Crystal & Symmetry & Case & Functional & Relative enthalpy ΔH vs. the P42/mnm polymorph [meV atom⁻¹] \\
\hline
calcium hydride (CaH$_2$) & No. 137 & at a pressure of 16 GPa & PET-MAD-S 1.6+D3(BJ) (machine-learned potential) & -300.8 \\